We ran PET-OMAD-S (machine-learned potential) on ZrAl3-type InPd₃ and found that its atomic volume is 16 Å3/atom.